Task: estimate the CHGNet 0.3.0 (machine-learned potential) result for La$_{2}$Hf$_{2}$O$_{7}$ (lanthanum hafnate) in C2/m, no. 12.
Answer: shear modulus (Hill average) 24.01 GPa, Young's modulus (Hill average) 66.68 GPa, Poisson's ratio (Hill average) 0.389, longitudinal speed of sound in a polycrystal 4.625 km/s, transverse speed of sound in a polycrystal 1.974 km/s and elastic Debye temperature 252.1 K

Q: What does MACE-MPA-0 (machine-learned potential) give for Y$_{5}$NiS$_{4}$ in I4/m, no. 87?
A: The shear modulus (Hill average) is 45.33 GPa, the Young's modulus (Hill average) is 113.8 GPa, the elastic constant C11 is 154.4 GPa, the elastic constant C12 is 48.64 GPa, the elastic constant C13 is 30.15 GPa and the elastic constant C33 is 171.8 GPa.

Q: What does SevenNet-l3i5 (machine-learned potential) give for Ba$_{2}$InO$_{4}$ in I4/mmm, no. 139?
A: The shear modulus (Hill average) is 36.63 GPa, the Young's modulus (Hill average) is 95.84 GPa, the elastic constant C11 is 134.8 GPa, the elastic constant C12 is 49.08 GPa, the elastic constant C13 is 59.33 GPa and the elastic constant C33 is 147.1 GPa.

Task: estimate the DFT-PBEsol result for Ba₂AlGeP in #11 (in the unit cell of Ba₂AlSnP).
Answer: shear modulus (Hill average) 11.43 GPa, Young's modulus (Hill average) 29.11 GPa, Poisson's ratio (Hill average) 0.274, longitudinal speed of sound in a polycrystal 3.030 km/s and transverse speed of sound in a polycrystal 1.692 km/s

Q: What does MACE-MPA-0+D3(BJ) (machine-learned potential) give for CuAgGa2S3Te in Cm?
A: The shear modulus (Hill average) is 19.67 GPa, the Young's modulus (Hill average) is 53.43 GPa, the Poisson's ratio (Hill average) is 0.358, the longitudinal speed of sound in a polycrystal is 4.165 km/s, the transverse speed of sound in a polycrystal is 1.958 km/s and the elastic Debye temperature is 235.5 K.

Q: What does PET-OMat-S (machine-learned potential) give for YAgAl in Pnma, no. 62?
A: The shear modulus (Hill average) is 31.28 GPa, the Young's modulus (Hill average) is 82.02 GPa, the energy relative to the Imm2 structure is 22.68 meV/atom, the Poisson's ratio (Hill average) is 0.311, the longitudinal speed of sound in a polycrystal is 4.462 km/s and the transverse speed of sound in a polycrystal is 2.336 km/s.

Q: What does PET-OMat-S (machine-learned potential) give for In$_{3}$AlAs$_{2}$Sb$_{2}$ in Amm2, no. 38?
A: The shear modulus (Hill average) is 23.48 GPa, the Young's modulus (Hill average) is 59.96 GPa, the Poisson's ratio (Hill average) is 0.277, the Vickers hardness (empirical estimate) is 3.546 GPa, the longitudinal speed of sound in a polycrystal is 3.870 km/s and the transverse speed of sound in a polycrystal is 2.150 km/s.

Task: estimate the PET-OMat-S+D3(BJ) (machine-learned potential) result for Sb₂SSeTe in C2/m.
Answer: shear modulus (Hill average) 15.76 GPa, Young's modulus (Hill average) 40.08 GPa and Poisson's ratio (Hill average) 0.272

Q: What does PET-MAD-S 1.6 (machine-learned potential) give for CsMg2Zn2As3 in Pmmm?
A: The shear modulus (Hill average) is 22.50 GPa, the Young's modulus (Hill average) is 55.12 GPa, the Poisson's ratio (Hill average) is 0.225, the longitudinal speed of sound in a polycrystal is 3.762 km/s, the transverse speed of sound in a polycrystal is 2.241 km/s and the elastic Debye temperature is 253.0 K.

Q: What does DFT-PBEsol give for AgGaClBr3 in P1?
A: The shear modulus (Hill average) is 3.56 GPa, the Young's modulus (Hill average) is 9.08 GPa, the Poisson's ratio (Hill average) is 0.277, the longitudinal speed of sound in a polycrystal is 1.696 km/s and the transverse speed of sound in a polycrystal is 0.941 km/s.

Task: estimate the MACE-MPA-0 (machine-learned potential) result for Ca$_{3}$Ag$_{3}$As$_{2}$Sb in P-62m, no. 189.
Answer: shear modulus (Hill average) 33.42 GPa, Young's modulus (Hill average) 83.98 GPa, elastic constant C11 100.3 GPa, elastic constant C12 31.42 GPa, elastic constant C13 38.15 GPa and elastic constant C33 101.2 GPa

Task: estimate the PET-OMat-S (machine-learned potential) result for La8Bi2Te4SeS in C2/m.
Answer: shear modulus (Hill average) 25.01 GPa, Young's modulus (Hill average) 65.19 GPa, Poisson's ratio (Hill average) 0.303, longitudinal speed of sound in a polycrystal 3.622 km/s, transverse speed of sound in a polycrystal 1.925 km/s and elastic Debye temperature 199.5 K

Task: estimate the PET-OMAD-S (machine-learned potential) result for In$_{4}$NPAs$_{2}$ in P3m1, no. 156.
Answer: shear modulus (Hill average) 27.18 GPa, Young's modulus (Hill average) 71.55 GPa, elastic constant C11 99.73 GPa, elastic constant C12 48.00 GPa, elastic constant C13 40.95 GPa and elastic constant C33 127.0 GPa

Q: What does MACE-MPA-0+D3(BJ) (machine-learned potential) give for Cu$_{2}$B$_{2}$SSe$_{3}$ in C2, no. 5 (C2 configuration, 42% heteroatomic pairs)?
A: The shear modulus (Hill average) is 36.40 GPa, the Young's modulus (Hill average) is 97.35 GPa, the highest zone-centre vibration of the computed cell is 556.9 cm⁻¹, the energy relative to the C2 order with 50% unlike pairs is 6.922 meV/atom, the Poisson's ratio (Hill average) is 0.337 and the longitudinal speed of sound in a polycrystal is 5.263 km/s.

Task: estimate the MACE-MPA-0 (machine-learned potential) result for Sc$_{3}$BiSeO$_{5}$ in P2$_{1}$/m, no. 11.
Answer: shear modulus (Hill average) 43.35 GPa, Young's modulus (Hill average) 111.9 GPa, Poisson's ratio (Hill average) 0.291, longitudinal speed of sound in a polycrystal 5.131 km/s, transverse speed of sound in a polycrystal 2.787 km/s and elastic Debye temperature 375.7 K

Task: estimate the MACE-MPA-0 (machine-learned potential) result for MgMn$_{2}$SSe$_{2}$ in Imm2, no. 44 (remark: not the ground state).
Answer: shear modulus (Hill average) 13.26 GPa, Young's modulus (Hill average) 36.25 GPa, Poisson's ratio (Hill average) 0.367, longitudinal speed of sound in a polycrystal 4.221 km/s, transverse speed of sound in a polycrystal 1.935 km/s and elastic Debye temperature 221.0 K

Q: What does SevenNet-l3i5 (machine-learned potential) give for CdFe$_{2}$O$_{4}$ (cadmium ferrite) in Imma, no. 74 (constrained to the MgFe$_{2}$O$_{4}$ lattice)?
A: The shear modulus (Hill average) is 39.42 GPa, the Young's modulus (Hill average) is 111.2 GPa, the Poisson's ratio (Hill average) is 0.410, the longitudinal speed of sound in a polycrystal is 6.443 km/s, the transverse speed of sound in a polycrystal is 2.517 km/s and the elastic Debye temperature is 382.1 K.

Q: What does MACE-MPA-0 (machine-learned potential) give for CaPtGe$_{2}$ in R-3m, no. 166?
A: The shear modulus (Hill average) is 19.08 GPa, the Young's modulus (Hill average) is 52.14 GPa, the elastic constant C11 is 144.4 GPa, the elastic constant C12 is 77.69 GPa, the elastic constant C13 is 33.19 GPa and the elastic constant C33 is 69.97 GPa.

Task: estimate the PET-OMat-S (machine-learned potential) result for V$_{7}$Ge in Pm-3, no. 200.
Answer: shear modulus (Hill average) 74.68 GPa, Young's modulus (Hill average) 196.7 GPa, elastic constant C11 281.5 GPa, elastic constant C12 127.6 GPa, elastic constant C44 73.21 GPa and Poisson's ratio (Hill average) 0.317

Task: estimate the r2SCAN+D3(BJ) result for C6H18B3Cl6N3Ge3 in R3c (on the lattice of C6H18B3Cl6N3Si3).
Answer: shear modulus (Hill average) 6.55 GPa, Young's modulus (Hill average) 16.77 GPa, elastic constant C11 24.40 GPa, elastic constant C12 9.04 GPa and elastic constant C13 7.20 GPa

Q: What does PET-OMAD-S (machine-learned potential) give for Au4Ga3Sb3 in P3m1?
A: The shear modulus (Hill average) is 6.82 GPa, the Young's modulus (Hill average) is 19.92 GPa, the elastic constant C11 is 104.4 GPa, the elastic constant C12 is 75.51 GPa, the elastic constant C13 is 71.43 GPa and the elastic constant C33 is 113.2 GPa.

Task: estimate the SevenNet-0 (machine-learned potential) result for Ca$_{2}$MnRh$_{3}$ in R-3m, no. 166.
Answer: shear modulus (Hill average) 21.59 GPa, Young's modulus (Hill average) 60.10 GPa, elastic constant C11 136.1 GPa, elastic constant C12 83.29 GPa, elastic constant C13 65.23 GPa and elastic constant C33 137.8 GPa

Q: What does r2SCAN+D3(BJ) give for MoW3Se7Te in P3m1?
A: The shear modulus (Hill average) is 37.74 GPa, the Young's modulus (Hill average) is 91.00 GPa, the elastic constant C11 is 191.6 GPa, the elastic constant C12 is 40.66 GPa and the elastic constant C13 is 11.09 GPa.

Task: estimate the r2SCAN+D3(BJ) result for BaPbI in R-3m, no. 166.
Answer: shear modulus (Hill average) 8.30 GPa, Young's modulus (Hill average) 21.53 GPa, elastic constant C11 36.03 GPa, elastic constant C12 18.02 GPa, elastic constant C13 11.55 GPa and elastic constant C33 18.12 GPa